First-principles data

YGaBr6 (space group Fm-3m) was studied in LDA (remark: doubtful), where its directional harmonic mean hole mass ⟨1/m$_{h}$*⟩⁻¹ equals 1.211 m₀.

Within MGGAC, cubic Ba2BiTaO6 (space group Fm-3m) is found to have a directional harmonic mean hole mass ⟨1/m$_{h}$*⟩⁻¹ of 0.363 m₀.

tritin tetroxide (space group P2$_{1}$/c) was studied in rev-vdW-DF2, where its directional harmonic mean hole mass ⟨1/m$_{h}$*⟩⁻¹ equals 2.707 m₀.

C$_{10}$H$_{10}$O$_{4}$Te$_{2}$ (space group P$\bar{1}$) (at 1 GPa) was studied in rVV10, where its directional harmonic mean hole mass ⟨1/m$_{h}$*⟩⁻¹ equals 1.011 m₀.